Computed values

* Sc5SiTe4 (100) surface (I4/m), 13.6 Å slab: r²SCAN density of states within about 0.2 eV of the Fermi level 0.653 states/eV per atom
* FeF2 (100) surface (C2/m), 7.7 Å slab: GGA-PBEsol (remark: not the ground state) density of states within about 0.2 eV of the Fermi level 0.528 states/eV per atom, spin polarisation near the Fermi level -100 %, largest spin moment on one atom 3.476 μB
* RbScHgF6 (P312): SevenNet-0 (machine-learned potential) shear modulus (Hill average) 9.04 GPa, Young's modulus (Hill average) 24.07 GPa, elastic constant C11 49.46 GPa, elastic constant C12 32.42 GPa, elastic constant C13 12.32 GPa, elastic constant C33 24.88 GPa
* YScAs2O8 (I-4m2), neutral As vacancy defect (v_As) (site 2 of 2), 36-atom supercell: GGA-PBEsol net spin moment of the cell 1 μB, largest spin moment on one atom 0.213 μB
* Ga5Al3As4Sb4 (Cm), neutral As vacancy defect (v_As) (site 2 of 4), 32-atom cell, μ_i = μ_i(pure element): SG4 (remark: doubtful: it includes the strain energy of another functional's geometry) defect formation energy 2.8 eV
* BaPdO3 (10-10) surface (P63mc), 19.6 Å slab: MACE-MPA-0 (machine-learned potential) surface energy 0.5 J/m2
* InAl5P3Sb3 (P3m1), neutral Sb vacancy defect (v_Sb) (site 1 of 3), 48-atom cell, μ_i = μ_i(pure element): r²SCAN (remark: doubtful) defect formation energy 1.3 eV
* Ba4Bi2O (P21/m), neutral interstitial Li (Li_i), 28-atom cell, μ_i = μ_i(pure element): GGA-PBEsol (remark: doubtful) defect formation energy 0.4 eV
* Ti5Co3 (P63/mcm), neutral Ti vacancy (8-fold site), 32-atom cell, Co-rich: TM (remark: doubtful: it includes the strain energy of another functional's geometry) defect formation energy 1.3 eV
* CeOs2Si2 (100) surface (I4/mmm), 6.2 Å slab: r²SCAN surface energy 2.5 J/m2
* CsRbTlSb (Imm2): PET-OMat-S+D3(BJ) (machine-learned potential) (remark: doubtful: it relaxed to a cell whose proportions differ from the given one's by over 8%) volume 42 Å³/atom
* CdHg2Te3 (F222), substitutional Ga on the Hg site (Ga_Hg), 1 out of 10: GGA-PBEsol density of states within about 0.4 eV of the Fermi level 0.374 states/eV per atom
* M-type hexaferrite SrFe12O19, neutral Fe vacancy defect (v_Fe) (site 1 of 5), 64-atom cell, μ_i = μ_i(pure element): r²SCAN (remark: doubtful) defect formation energy 3.8 eV
* FeIn2Se4 (101) surface (I-42m), 10.3 Å slab: LDA density of states within about 0.2 eV of the Fermi level 0.561 states/eV per atom, spin polarisation near the Fermi level -99.85 %, largest spin moment on one atom 3.353 μB
* YPd5Al (P4/mmm), substitutional Ag on the Pd site (Ag_Pd) (12-fold site), 1 out of 20: r2SCAN+rVV10 substitution energy 0.5 eV
* Ba2InSbSe5 (P21), substitutional Al on the In site (Al_In), doped with 16.7% aluminum: GGA-PBEsol calculated widest gap near the Fermi level 0.750 eV, calculated gap between filled and empty levels 0.750 eV; vs experiment: undoped Ba2InSbSe5 (orthorhombic): band gap 1.92 eV
* BaSr2Ga2Si2, (010) thin film, about 12 Å thick, orientation given in the ordered crystal's axes, with calcium in place of the outermost barium: GGA-PBEsol density of states within about 0.2 eV of the Fermi level 0.536 states/eV per atom
* LaCuIrGe2 (I-4m2), substitutional Pd on the Ir site (Pd_Ir), 1 out of 5: MACE-MPA-0 (machine-learned potential) substitution energy -0.6 eV
* CaMoO4 (110) surface (I41/amd), 5.2 Å slab: r²SCAN surface energy 0.6 J/m2
* MgGeP2 (P-4m2), neutral antisite P on the Ge sublattice (P_Ge), 32-atom cell, μ_i = μ_i(pure element): SCAN (remark: doubtful: it includes the strain energy of another functional's geometry) defect formation energy 1.1 eV
* YIrSi (Pnma), (010) surface, 4.2 Å film: HSE density of states within about 0.2 eV of the Fermi level 0.488 states/eV per atom
* CdTaNbO6 (Cm): r²SCAN bulk modulus 118 GPa
* Hg3Zn3S2Se4 (P3m1), neutral antisite Hg on the Zn sublattice (Hg_Zn) (site 3 of 3), 48-atom cell, μ_i = μ_i(pure element): WC (remark: doubtful: it includes the strain energy of another functional's geometry) defect formation energy 0.6 eV
* YIrZn (P31m), neutral native Y interstitial (Y_i), 27-atom cell, μ_i = μ_i(pure element): PET-OMat-S (machine-learned potential) (remark: doubtful: a label or description may not fit the structure that was computed) defect formation energy 2.3 eV